HSE06 gives a 2D slab of HfTiGe2Te8 in #8 (2 layers) a VBM depth below vacuum of 5.01 eV. HSE06@PBE predicts that Au2O3 in #43 has a calculated energy gap of 2.42 eV. PBE predicts that ordered W0.5Mo0.5N in #194 has a DOS within ~0.4 eV of EF of 0.369 states/eV per atom. EAM (force field) predicts that the (11-20) surface of PdAu in R-3m (4.2 Å film) has a γ_surf of 1.47 J/m2. PET-OMat-S (machine-learned potential) gives BiInS3 (010) in #11 (3.9 Å film) a γ_surf of 0.17 J/m2. PBEsol gives Cu(Ag) in NaAg2 in #191 (1 in 18) a ΔE_sub of 0.54 eV. PBE gives Pb(In) (site 5 of 5) in In5AlP4As2 in #8 (1 in 15) (remark: doubtful) a ΔE_sub of 1.21 eV. PBE predicts that Cl(Se) in AgSnSe2 in #166 (1 in 14) has a cell parameter a of 4.094 Å, a cell length c of 19.70 Å, an average of the 6 shortest interatomic distances from the doping site of 2.985 Å and a relative change in volume per atom of 0.975 %.